First-principles data

Calculations on tricarbonyl(trimethylenemethane)ruthenium adsorbed on a full inhibitor layer of bis(dimethylamino)dimethylsilane (bound by SiMe2(NMe2)2 + H* → SiC4H12N* + C2H7N; 0.7 per nm²) on methylated a-SiO2 slab modeling SiOCH, bearing 2.8 Si-CH3 groups and 1.4 OH groups per nm² (1.45 nm² supercell) with r2SCAN+rVV10 (remark: one patch of a glass that a learned potential made; the slab may have a lower form) yield a shortest distance from the molecule's H to the surface's Si of 2.91 Å, a height of the precursor's Ru above the undisturbed layer's top heavy atom of -0.1 Å and a net Bader charge of the adsorbed molecule of -0.01 e.